Simulation summary

formula & symmetry & case & method & remark & result \\
\hline
Ge1 Hf1 O8 Ti1 Zr1 & Pm, no. 6 & N(O) center (next to 1 Hf and 2 Ti), x_N = 12.5% & GGA-PBEsol & - & net spin moment of the cell 1 μB \\
Mo1 S4 Sn1 & P-6m2, no. 187 & neutral Snᵢ center, 24-atom supercell & rev-vdW-DF2 & doubtful & net spin moment of the cell 0.435 μB; largest spin moment on one atom 0.111 μB \\